Simulation summary

## gas-phase ion-pair formation e⁻ + SiEt(OMe) → SiEt⁺ + OCH3⁻ + e⁻
PBE0-D3(BJ)//ωB97X-D3(BJ) results
remark: not checked against measurements
thermodynamic energy threshold E_thr at 0 K: 9.88 eV

## the gas-phase ion-pair formation e⁻ + WCl5(PMe3) → WCl4(PMe3)⁺ + Cl⁻ + e⁻
r2SCAN-D4//ωB97X-D3(BJ) results
remark: not checked against measurements
thermodynamic energy threshold E_thr at 0 K: 6.45 eV

## the gas-phase ion-pair formation e⁻ + SnCl2(NHMe2) → SnCl(NHMe2)⁺ + Cl⁻ + e⁻
r2SCAN-D4//ωB97X-D3(BJ) results
remark: not checked against measurements
thermodynamic energy threshold E_thr at 0 K: 6.67 eV

## gas-phase dissociative ionization e⁻ + SiMe2(OEt) → SiMe(OEt)⁺ + CH3 + 2 e⁻
PBE0-D3(BJ)//ωB97X-D3(BJ) results
remark: not checked against measurements
thermodynamic energy threshold E_thr at 0 K: 9.98 eV

## gas-phase dissociative ionization e⁻ + tBu-dad → (CH3)3CNCHCNC(CH3)3⁺ + H + 2 e⁻, parent molecule: 1,4-di-tert-butyl-1,4-diazabutadiene
B2GP-PLYP-D3(BJ)//ωB97X-D3(BJ) results
remark: this method's mean absolute error is over its lab check's limit
thermodynamic energy threshold E_thr at 0 K: 9.43 eV

## gas-phase dissociative ionization e⁻ + pyrrolidine → NC4H8⁺ (rearranged) + H + 2 e⁻
PBE0-D3(BJ)//ωB97X-D3(BJ) results
thermodynamic energy threshold E_thr at 0 K: 8.96 eV

## the gas-phase ion-pair formation e⁻ + SiH2I → SiH2⁺ + I⁻ + e⁻
B2GP-PLYP-D3(BJ)//ωB97X-D3(BJ) results
remark: not checked against measurements
thermodynamic energy threshold E_thr at 0 K: 8.33 eV

## gas-phase dissociative electron attachment e⁻ + Zr(NMe2)(OH) → Zr(OH)⁻ + NMe2
CCSD(T)//ωB97X-D3(BJ) results
remark: not checked against measurements; a ground state's spin is unsure
thermodynamic energy threshold E_thr at 0 K: 3.30 eV

## ZrI2 + O⁺ + 2e⁻ channel in the electron ionization of gas-phase ZrOI2
r2SCAN-D4//ωB97X-D3(BJ) results
remark: not checked against measurements
thermodynamic energy threshold E_thr at 0 K: 21.30 eV

## the gas-phase ion-pair formation e⁻ + GaMe2(AsH3) → GaMe(AsH3)⁺ + CH3⁻ + e⁻
r2SCAN-D4//ωB97X-D3(BJ) results
remark: not checked against measurements
thermodynamic energy threshold E_thr at 0 K: 8.59 eV

## gas-phase dissociative electron attachment e⁻ + GeHMe3 → GeMe3⁻ + H
CCSD(T)//ωB97X-D3(BJ) results
remark: not checked against measurements
thermodynamic energy threshold E_thr at 0 K: 2.41 eV

## the gas-phase dissociative ionization e⁻ + CoH2F → CoH2⁺ (rearranged) + F + 2 e⁻
CCSD(T)//ωB97X-D3(BJ) results
remark: not checked against measurements; some of this molecule's thresholds have a large triples correction; a ground state's spin is unsure; a species has a lower, rearranged form
thermodynamic energy threshold E_thr at 0 K: 11.06 eV